DFT (PBEsol) run on Al5P4As [Imm2] (remark: doubtful) finished: mean electron effective mass = 0.31 electron masses